Simulation summary

r²SCAN gives the (110) surface of Cs2PtF6 (Fm-3m) (6.3 Å film) a surface energy of 0.16 J/m2.

MACE-MPA-0 (machine-learned potential) predicts that the (010) face of FeTi5N6 (C2/m) (4.5 Å thick layer) (remark: not the ground state) has a surface energy of 2.54 J/m2.

GGA-PBEsol gives the (010) face of HfIn2SiO7 (Cm) (4.4 Å thick layer) a surface energy of 1.15 J/m2.

HSE06 predicts that the (001) surface of MoCoNi2 (Cmcm) (6.2 Å film) (remark: doubtful: it includes the strain energy of another functional's geometry) has a surface energy of 2.48 J/m2.

HSE06 gives the (11-20) surface of Zr4RuAlC2 (P-6m2) (8.1 Å film) (remark: doubtful: it includes the strain energy of another functional's geometry) a surface energy of 2.05 J/m2.

LDA gives the (110) face of ZnCuAuHf (F-43m) (6.7 Å thick layer) (remark: doubtful: it includes the strain energy of another functional's geometry) a surface energy of 2.19 J/m2.

GGA-PBEsol gives the (10-11) surface of AlB2-type ZrB2 (P6/mmm) (10.8 Å film) a surface energy of 3.19 J/m2.

r2SCAN+rVV10 gives the (100) face of Sn2Pb3S5 (C2/m) (10.6 Å thick layer) (remark: doubtful: it includes the strain energy of another functional's geometry) a surface energy of 0.60 J/m2.

GGA-PBEsol predicts that the (11-20) face of SnAgNb4C2 (P-6m2) (4.8 Å thick layer) has a surface energy of 2.34 J/m2.

MS-PBEl gives the (100) face of ScYAs (P4/nmm) (10.2 Å thick layer) (remark: doubtful: it includes the strain energy of another functional's geometry) a surface energy of 1.14 J/m2.

r²SCAN predicts that the (10-10) face of AlGa3Ag (P63mc) (7.7 Å thick layer) (remark: doubtful: it includes the strain energy of another functional's geometry) has a surface energy of 0.65 J/m2.

MACE-MPA-0 (machine-learned potential) gives the (010) surface of TiCo6Al5 (Cmmm) (12.0 Å film) a surface energy of 1.96 J/m2.

LDA gives the (010) face of TiSiO4 (P21/c) (8.8 Å thick layer) (remark: doubtful: it includes the strain energy of another functional's geometry) a surface energy of 1.17 J/m2.

GGA-PBEsol predicts that the (110) face of InCrHf2 (P4/mmm) (4.6 Å thick layer) has a surface energy of 1.83 J/m2.

MACE-MPA-0 (machine-learned potential) gives the (110) face of Pt2BaSb2 (C2/m) (9.5 Å thick layer) a surface energy of 0.56 J/m2.

HSE06 gives the (11-20) face of BiIn2Ni2 (P3m1) (6.6 Å thick layer) (remark: doubtful: it includes the strain energy of another functional's geometry) a surface energy of 0.70 J/m2.

HSE06 gives the (110) surface of BaScTe3 (C2/m) (11.0 Å film) (remark: doubtful: it includes the strain energy of another functional's geometry) a surface energy of 0.20 J/m2.

r2SCAN+D3(BJ) gives the (110) face of Pd3Sc2Y (P4/mmm) (9.4 Å thick layer) a surface energy of 1.46 J/m2.

HISS gives the (110) surface of Sr2Sn2Bi (Cmmm) (4.4 Å film) (remark: doubtful: it includes the strain energy of another functional's geometry) a surface energy of 0.63 J/m2.

r²SCAN gives the (11-20) surface of Ir2Rh7 (P-31m) (4.6 Å film) a surface energy of 2.65 J/m2.

GAM gives the (100) face of FeVTa6 (I4/mmm) (8.9 Å thick layer) (remark: doubtful: it includes the strain energy of another functional's geometry) a surface energy of 3.07 J/m2.

r²SCAN gives the (110) face of AuPd2Ca3 (P4/mmm) (4.9 Å thick layer) a surface energy of 0.70 J/m2.

HSE06 predicts that the (110) face of CrTi2Zr2N5 (I4mm) (8.7 Å thick layer) (remark: not the ground state; doubtful: it includes the strain energy of another functional's geometry) has a surface energy of 1.03 J/m2.

GGA-PBEsol gives the (11-20) face of Ga2Pd2ScY (P-3m1) (8.8 Å thick layer) a surface energy of 1.67 J/m2.

r2SCAN+rVV10 gives the (100) surface of RuCoNi (C2/m) (20.9 Å film) (remark: doubtful: it includes the strain energy of another functional's geometry) a surface energy of 2.82 J/m2.

LDA predicts that the (11-20) surface of ZrTiC2 (R-3m) (6.4 Å film) (remark: doubtful: it includes the strain energy of another functional's geometry) has a surface energy of 3.54 J/m2.

vdW-DF2 gives the (100) face of SnAu3Sb2 (I4/mmm) (4.0 Å thick layer) (remark: doubtful: it includes the strain energy of another functional's geometry) a surface energy of 0.35 J/m2.

SevenNet-0 (machine-learned potential) predicts that the (11-20) face of Cu2NiBa (R3m) (10.4 Å thick layer) has a surface energy of 0.78 J/m2.

MACE-MPA-0 (machine-learned potential) gives the (010) face of Zn2MgSrF8 (Cmmm) (3.5 Å thick layer) a surface energy of 0.61 J/m2.

LDA gives the (001) surface of V4Al5 (I4/mmm) (7.1 Å film) (remark: doubtful: it includes the strain energy of another functional's geometry) a surface energy of 1.98 J/m2.

r²SCAN gives the (100) face of PdKH (Cmcm) (5.4 Å thick layer) a surface energy of 0.33 J/m2.

r²SCAN gives the (10-11) face of Zn2Pt3 (R-3m) (9.7 Å thick layer) a surface energy of 1.75 J/m2.